Relaxed structures from a DFT study of Ru on Mg's site in MgZn3Se4 (P-43m)

They can include metastable forms and reference structures, such as a clean host or a free molecule. Learned potentials proposed many of the starting structures, and made any amorphous part.

A periodic cell (Mg5RuSe24Zn18, net moment 4 μB), relaxed in DD-RSH-CAM with forces of up to 0.16 eV/Å left:
48
Lattice="-5.7376 -5.7376 5.7376 -5.7376 5.7376 5.7376 -5.7376 0 -11.4751" pbc="T T T"
Se -7.188 1.457 -7.2
Zn -8.591 -2.854 -5.746
Mg -5.73 0.006 -5.735
Zn -8.596 2.856 -5.733
Se -9.994 -4.239 -4.263
Se -7.188 -1.451 -4.277
Se -10.012 1.45 -4.278
Zn -11.478 -2.856 -2.861
Zn -8.602 -0.001 -2.867
Zn -2.871 -0.006 -2.874
Zn -11.464 2.858 -2.863
Se -7.199 -4.271 -1.468
Se -10.012 -1.453 -1.455
Se -4.28 -1.457 -1.46
Se -12.933 1.458 -1.458
Se -7.196 1.463 -1.462
Se -10.015 4.283 -1.458
Zn -8.605 -2.867 -0.004
Mg -11.473 0.003 0.001
Mg -5.739 0.003 -0.006
Zn -8.605 2.87 -0.004
Se -7.198 -1.454 1.45
Se -10.01 -4.271 1.461
Se -12.93 -1.459 1.455
Se -10.014 1.463 1.455
Se -4.276 1.458 1.451
Se -7.195 4.282 1.452
Zn -11.475 -2.868 2.867
Zn -5.73 -2.856 2.854
Zn -14.339 -0.006 2.867
Zn -8.608 -0.001 2.86
Zn -2.867 0.008 2.866
Zn -11.471 2.87 2.863
Zn -5.744 2.858 2.855
Se -7.215 -4.239 4.256
Se -4.273 -1.454 4.272
Se -10.022 -1.45 4.271
Se -7.197 1.45 4.271
Se -4.261 4.242 4.26
Ru -5.737 -5.732 5.736
Zn -8.618 -2.854 5.737
Mg -11.481 0.006 5.73
Mg -5.737 -0.001 5.735
Zn -8.613 2.856 5.725
Se -7.2 -1.454 7.197
Se -10.021 1.456 7.193
Se -7.212 4.241 7.21
Zn -8.605 0.007 8.603

A periodic cell (Mg5RuSe24Zn18, charge -1, net moment 3 μB), relaxed in DD-RSH-CAM:
48
Lattice="-5.7376 -5.7376 5.7376 -5.7376 5.7376 5.7376 -5.7376 0 -11.4751" pbc="T T T"
Se -7.19 1.452 -7.21
Mg -5.734 0.001 -5.758
Zn -8.618 2.874 -5.775
Zn -8.627 -2.882 -5.719
Se -10.002 -4.263 -4.263
Se -7.186 -1.446 -4.283
Se -10.014 1.467 -4.28
Zn -11.458 -2.88 -2.89
Zn -5.737 -2.86 -2.865
Zn -8.611 0.003 -2.876
Zn -2.85 0.025 -2.861
Zn -11.51 2.875 -2.883
Se -4.265 -1.462 -1.466
Se -10.022 -1.442 -1.451
Se -12.944 1.454 -1.452
Se -7.191 1.462 -1.463
Se -10.012 4.272 -1.47
Se -7.188 -4.275 -1.45
Zn -8.605 -2.858 -0.004
Mg -11.493 0.003 0.006
Mg -5.718 0.003 -0.011
Zn -8.604 2.876 -0.004
Se -10.022 -4.275 1.444
Se -7.19 -1.443 1.445
Se -4.266 1.453 1.445
Se -12.945 -1.464 1.46
Se -10.018 1.462 1.457
Se -7.197 4.271 1.464
Zn -11.472 -2.859 2.859
Zn -5.752 -2.879 2.883
Zn -14.359 0.025 2.854
Zn -8.6 0.003 2.87
Zn -2.855 -0.03 2.851
Zn -5.699 2.875 2.875
Se -7.208 -4.263 4.256
Se -4.284 -1.457 4.284
Se -10.024 -1.445 4.279
Se -7.196 1.468 4.274
Se -4.267 4.265 4.264
Ru -5.734 -5.731 5.732
Zn -8.583 -2.883 5.713
Mg -5.737 0.007 5.735
Mg -11.476 0.003 5.754
Zn -8.591 2.876 5.767
Se -7.188 -1.457 7.185
Se -10.019 1.454 7.204
Se -7.203 4.267 7.202
Zn -8.617 -0.029 8.616

A periodic cell (Mg5RuSe24Zn18, charge -2, net moment 2 μB), relaxed in DD-RSH-CAM:
48
Lattice="-5.7376 -5.7376 5.7376 -5.7376 5.7376 5.7376 -5.7376 0 -11.4751" pbc="T T T"
Se -7.198 1.488 -7.27
Se -9.921 -1.446 -7.214
Mg -5.75 0.049 -5.801
Zn -8.643 2.907 -5.824
Zn -8.537 -2.812 -5.691
Se -9.962 -4.256 -4.336
Se -10.032 1.483 -4.329
Se -7.127 -1.389 -4.249
Zn -11.53 2.931 -2.963
Zn -11.413 -2.898 -2.942
Zn -2.975 -0.001 -2.864
Zn -8.622 0.052 -2.893
Zn -5.755 -2.872 -2.822
Se -10.034 -1.42 -1.491
Se -12.927 1.487 -1.511
Se -7.209 1.501 -1.474
Se -10.034 4.29 -1.498
Se -7.248 -4.252 -1.428
Se -4.325 -1.475 -1.411
Mg -11.494 0.036 -0.033
Mg -5.831 -0.023 0.045
Zn -8.628 2.902 -0.006
Zn -8.585 -2.74 0.051
Se -1.339 -1.327 1.318
Se -10.067 -4.232 1.403
Se -12.957 -1.439 1.422
Se -7.149 -1.505 1.536
Se -10.049 1.491 1.455
Se -4.33 1.451 1.463
Se -7.238 4.289 1.483
Zn -14.368 0.046 2.835
Zn -8.585 -0.032 2.799
Zn -2.814 -0.035 2.763
Zn -11.479 -2.818 2.852
Zn -5.726 2.89 2.908
Zn -4.993 -3.783 3.79
Se -7.453 -4.174 4.152
Se -10.095 -1.365 4.286
Se -7.23 1.473 4.266
Ru -5.71 -5.47 5.477
Mg -5.712 -0.017 5.644
Zn -8.697 -2.87 5.716
Mg -11.519 0.071 5.808
Zn -8.548 2.929 5.794
Se -7.134 -1.506 7.102
Se -9.952 1.461 7.189
Zn -8.541 -0.078 8.514
Se -9.999 -1.405 9.962

A periodic cell (Mg5RuSe24Zn18, charge -4), relaxed in DD-RSH-CAM with forces of up to 0.10 eV/Å left:
48
Lattice="-5.7376 -5.7376 5.7376 -5.7376 5.7376 5.7376 -5.7376 0 -11.4751" pbc="T T T"
Se -7.16 1.457 -7.302
Se -9.901 -1.394 -7.239
Zn -8.649 2.882 -5.91
Mg -5.768 0.013 -5.811
Zn -8.673 -2.924 -5.708
Se -10.065 -4.35 -4.343
Se -7.186 -1.43 -4.271
Se -10.023 1.488 -4.325
Zn -11.37 -2.9 -2.956
Zn -11.569 2.975 -3.016
Zn -8.624 0.058 -2.896
Zn -5.792 -2.866 -2.82
Zn -2.968 0.037 -2.841
Se -10.024 -1.37 -1.451
Se -12.917 1.5 -1.523
Se -7.195 1.495 -1.462
Se -10.021 4.266 -1.485
Se -7.245 -4.23 -1.377
Se -4.336 -1.491 -1.434
Mg -5.801 -0.038 0.047
Mg -11.527 0.059 -0.017
Zn -8.61 2.913 0.015
Zn -8.608 -2.723 0.073
Se -10.106 -4.222 1.386
Se -12.997 -1.426 1.411
Se -4.31 1.437 1.436
Se -10.055 1.497 1.465
Se -7.221 4.292 1.505
Se -7.169 -1.483 1.552
Zn -2.753 -0.063 2.694
Zn -11.51 -2.791 2.827
Zn -8.594 -0.008 2.834
Zn -14.398 0.099 2.845
Zn -5.649 2.888 2.927
Zn -4.971 -3.803 3.804
Se -7.427 -4.306 4.281
Se -10.135 -1.345 4.27
Se -7.205 1.472 4.259
Ru -5.603 -5.461 5.457
Zn -8.675 -2.879 5.674
Mg -5.704 -0.029 5.659
Mg -11.502 0.095 5.847
Zn -8.491 2.963 5.792
Se -6.982 4.492 6.934
Se -7.148 -1.505 7.119
Se -9.898 1.477 7.163
Zn -8.6 -0.114 8.588
Se -10.071 -1.379 10.043

A periodic cell (Mg5RuSe24Zn18, charge -3, net moment 1 μB), relaxed in DD-RSH-CAM with forces of up to 0.10 eV/Å left:
48
Lattice="-5.7376 -5.7376 5.7376 -5.7376 5.7376 5.7376 -5.7376 0 -11.4751" pbc="T T T"
Se -7.186 1.516 -7.29
Se -9.876 -1.352 -7.224
Zn -8.664 2.93 -5.869
Mg -5.788 0.029 -5.831
Zn -8.614 -2.888 -5.723
Se -9.934 -4.347 -4.303
Se -7.164 -1.426 -4.275
Se -10.024 1.497 -4.331
Zn -11.381 -2.926 -2.993
Zn -11.551 2.986 -3.019
Zn -8.623 0.046 -2.912
Zn -3.032 -0.035 -2.895
Zn -5.777 -2.882 -2.832
Se -10.025 -1.42 -1.5
Se -12.906 1.503 -1.544
Se -7.203 1.488 -1.481
Se -10.029 4.268 -1.481
Se -7.222 -4.254 -1.387
Se -4.353 -1.495 -1.415
Mg -11.505 0.039 -0.053
Zn -8.619 2.885 -0.002
Zn -8.593 -2.742 0.056
Mg -5.815 -0.013 0.05
Se -1.282 -1.232 1.229
Se -10.103 -4.241 1.361
Se -12.947 -1.443 1.418
Se -7.165 -1.481 1.534
Se -10.054 1.474 1.452
Se -4.328 1.481 1.453
Se -7.231 4.28 1.476
Zn -2.773 -0.009 2.712
Zn -11.472 -2.821 2.842
Zn -8.589 -0.021 2.827
Zn -14.333 0.031 2.883
Zn -5.681 2.928 2.943
Zn -4.989 -3.711 3.802
Se -7.481 -4.26 4.094
Se -10.095 -1.375 4.291
Se -7.216 1.487 4.26
Ru -5.717 -5.288 5.509
Zn -8.648 -2.924 5.67
Mg -5.715 -0.006 5.655
Mg -11.48 0.08 5.846
Zn -8.51 2.967 5.802
Se -7.15 -1.508 7.108
Se -9.904 1.481 7.191
Zn -8.587 -0.107 8.578
Se -10.086 -1.33 10.064

A periodic cell (Mg5RuSe24Zn18, net moment 2 μB), relaxed in DD-RSH-CAM with forces of up to 0.15 eV/Å left:
48
Lattice="-5.7376 -5.7376 5.7376 -5.7376 5.7376 5.7376 -5.7376 0 -11.4751" pbc="T T T"
Se -7.235 1.49 -7.175
Zn -8.628 -2.94 -5.737
Mg -5.78 -0.004 -5.741
Zn -8.626 2.948 -5.739
Se -7.232 -1.488 -4.292
Se -10.024 1.501 -4.295
Se -9.989 -4.404 -4.246
Zn -11.464 -2.933 -2.887
Zn -14.265 0.029 -2.942
Zn -8.621 0.008 -2.893
Zn -2.927 -0.037 -2.934
Zn -11.474 2.944 -2.9
Zn -5.727 2.862 -2.862
Se -10.015 -1.479 -1.492
Se -4.313 -1.449 -1.468
Se -7.2 1.447 -1.469
Se -12.897 1.487 -1.495
Se -7.171 -4.273 -1.436
Se -10.016 4.283 -1.431
Zn -8.605 -2.862 -0.003
Mg -11.456 0.003 -0.029
Mg -5.757 0.001 0.024
Zn -8.604 2.85 -0.003
Se -10.041 -4.273 1.43
Se -7.194 4.285 1.426
Se -7.195 -1.483 1.489
Se -12.898 -1.449 1.462
Se -1.49 -1.315 1.485
Se -10.009 1.447 1.463
Se -4.314 1.484 1.485
Zn -5.745 -2.936 2.884
Zn -14.284 -0.038 2.928
Zn -8.589 0.008 2.887
Zn -2.944 0.034 2.934
Zn -11.483 2.862 2.855
Zn -5.735 2.941 2.889
Se -7.227 -4.404 4.247
Se -9.982 -1.483 4.286
Se -4.308 -1.504 4.304
Se -7.185 1.501 4.288
Zn -8.585 -2.936 5.729
Mg -11.431 0.001 5.737
Mg -5.735 0.013 5.734
Zn -8.58 2.951 5.73
Se -7.163 -1.504 7.163
Se -9.971 1.493 7.169
Se -9.977 -1.328 9.977
Ru -11.472 0 11.471

A periodic cell (Mg5RuSe24Zn18, net moment 4 μB), relaxed in DD-RSH-CAM:
48
Lattice="-5.7376 -5.7376 5.7376 -5.7376 5.7376 5.7376 -5.7376 0 -11.4751" pbc="T T T"
Se -7.219 -1.452 -9.985
Se -7.205 1.465 -7.199
Zn -8.612 -2.886 -5.745
Mg -5.754 -0.005 -5.748
Zn -8.603 2.89 -5.739
Se -7.204 -1.468 -4.29
Se -10.013 1.478 -4.285
Se -9.992 -4.282 -4.243
Zn -11.474 -2.874 -2.869
Zn -5.742 -2.868 -2.873
Zn -14.309 0.008 -2.895
Zn -8.612 0.001 -2.886
Zn -2.892 -0.005 -2.902
Zn -11.472 2.877 -2.87
Se -10.016 -1.455 -1.465
Se -4.281 -1.454 -1.468
Se -12.92 1.457 -1.456
Se -7.203 1.462 -1.473
Se -10.015 4.277 -1.46
Se -7.18 -4.272 -1.443
Zn -8.605 -2.86 -0.004
Mg -11.462 0.001 0.003
Mg -5.749 0 -0.008
Zn -8.605 2.863 -0.004
Se -10.031 -4.272 1.437
Se -4.288 1.456 1.449
Se -12.929 -1.455 1.462
Se -7.195 -1.457 1.459
Se -10.006 1.462 1.467
Se -7.195 4.277 1.455
Zn -11.468 -2.868 2.867
Zn -5.734 -2.874 2.862
Zn -14.318 -0.005 2.895
Zn -8.598 0.001 2.879
Zn -2.899 0.008 2.887
Zn -5.736 2.878 2.863
Se -7.216 -4.282 4.236
Se -10.007 -1.466 4.285
Se -4.29 -1.468 4.289
Se -7.196 1.478 4.278
Ru -5.736 -5.732 5.734
Zn -8.598 -2.886 5.736
Mg -11.458 -0.003 5.744
Mg -5.736 0.015 5.735
Zn -8.606 2.89 5.73
Se -7.182 -1.469 7.18
Se -10.004 1.466 7.192
Se -9.992 -1.45 9.979
